{"compound": "tetragonal ZnNi6Fe", "space_group": "#123", "system": "neutral Ni vacancy (next to 4 Fe and 8 Ni), 32-atom simulation cell", "method": "r²SCAN", "density of electronic states g(E) within roughly 0.4 eV on either side of the Fermi level [states/eV per atom]": 0.669, "spin polarization near E_F [%]": -50.16, "total magnetic moment per cell [μ_B]": 24.51, "maximum local spin moment [μ_B]": 3.094}
{"compound": "Ti8N3O", "space_group": "C2/m", "system": "neutral N interstitial, 36-atom cell", "method": "LDA", "density of electronic states g(E) within roughly 0.4 eV on either side of the Fermi level [states/eV per atom]": 0.649}
{"compound": "trigonal TaTiC", "space_group": "#156", "system": "(11-20) face, 7.6 Å thick film", "method": "r²SCAN", "mean NN distance [Å]": 2.079, "slab thickness between the outermost nuclei [Å]": 6.020, "shortest interatomic distance [Å]": 2.023}
{"compound": "orthorhombic InSnAgSe3", "space_group": "#63", "method": "LDA", "remark": "doubtful: it includes the strain energy of another functional's geometry", "enthalpy of formation [eV per atom]": -0.30}
{"compound": "orthorhombic Co6Fe5Si", "space_group": "#71", "system": "(001) face, 11.8 Å thick film", "method": "r²SCAN", "surface formation energy [J/m²]": 2.79}
{"compound": "rhombohedral FeLa2LiO6", "space_group": "#148", "system": "Y at the La position, 1 out of 8", "method": "MS0", "remark": "not the ground state; doubtful: it includes the strain energy of another functional's geometry", "ΔE_sub [eV]": 0.31}
{"compound": "Ge2S3Se", "system": "2D slab", "method": "LDA", "ionization energy [eV]": 6.07}
{"compound": "cubic perovskite SrSiO3", "system": "Sn at the Si position, 1 out of 8", "method": "rev-vdW-DF2", "calculated widest band gap in the vicinity of the Fermi level [eV]": 2.550, "calculated energy separation between the highest filled and lowest empty states [eV]": 2.550}
{"compound": "Sr3SiO5", "space_group": "I4/mcm", "system": "La substituting for Sr (10-fold site), 1 in 12", "method": "LDA", "remark": "doubtful", "total magnetic moment per cell [μ_B]": 0.002, "maximum local spin moment [μ_B]": 0.000}
{"compound": "trigonal Hf5Se7Te3", "space_group": "#156", "system": "neutral Te vacancy (site 1 of 3), 45-atom supercell, elemental reference states", "method": "PET-OMAD-S (machine-learned potential)", "remark": "doubtful: it includes the strain energy of another functional's geometry", "formation energy E_f [eV]": 2.54}
{"compound": "monoclinic Ga2TlCs3O6", "space_group": "#12", "method": "GGA-PBEsol", "remark": "doubtful", "hole eff. mass (directional harmonic avg.) [m₀]": 0.742}
{"compound": "SrAuP", "space_group": "P-6m2", "method": "MS1", "remark": "doubtful: it includes the strain energy of another functional's geometry", "enthalpy of formation [eV per atom]": -0.95}
{"compound": "Pu2Rh2In", "space_group": "P4/mbm", "method": "PET-OMat-S (machine-learned potential)", "enthalpy of formation [eV per atom]": -0.56}
{"compound": "orthorhombic GaCo4V3", "space_group": "#69", "method": "r²SCAN", "remark": "doubtful", "density of electronic states g(E) within roughly 0.4 eV on either side of the Fermi level [states/eV per atom]": 0.599}
{"compound": "monoclinic VH4O2ICl", "space_group": "#8", "method": "HSE", "remark": "not the ground state", "maximum local spin moment [μ_B]": 2.232}
{"compound": "orthorhombic Bi2In5Te", "space_group": "#42", "method": "HSE", "density of electronic states g(E) within roughly 0.4 eV on either side of the Fermi level [states/eV per atom]": 0.388}
{"compound": "CrAl3", "system": "(0001) film, about 9 Å thick, with In for the outermost Al", "method": "LDA", "remark": "doubtful", "work function φ [eV]": 4.13}
{"compound": "cubic AlCuPdRh", "space_group": "#216", "system": "neutral antisite Rh on the Pd sublattice, 32-atom simulation cell", "method": "HSE", "density of electronic states g(E) within roughly 0.4 eV on either side of the Fermi level [states/eV per atom]": 0.280}
{"compound": "rhombohedral InAuPtSr", "space_group": "#160", "system": "neutral antisite Pt on the In sublattice, 32-atom supercell, elemental reference states", "method": "r²SCAN", "formation energy E_f [eV]": 0.34}
{"compound": "tetragonal Zr3Hf2C2N3", "space_group": "#139", "system": "(001) face, 11.4 Å thick film", "method": "GGA-PBEsol", "remark": "doubtful", "work function φ [eV]": 2.22}
{"compound": "orthorhombic TaAsTe", "space_group": "#71", "system": "(100) face, 7.1 Å thick film", "method": "HSE", "calculated bandgap energy [eV]": 0.00}
{"compound": "tetragonal PdPt4MnAs", "space_group": "#123", "system": "Cr at the Mn position, 1 out of 4", "method": "r²SCAN", "density of electronic states g(E) within roughly 0.4 eV on either side of the Fermi level [states/eV per atom]": 0.420, "spin polarization near E_F [%]": 38.85, "total magnetic moment per cell [μ_B]": 17.37, "maximum local spin moment [μ_B]": 4.310}
{"compound": "monoclinic SiGeBi6O14", "space_group": "#5", "method": "SevenNet-l3i5 (machine-learned potential)", "compression modulus [GPa]": 125}
{"compound": "monoclinic TiSi3C4", "space_group": "#8", "method": "GGA-PBEsol", "compression modulus [GPa]": 203}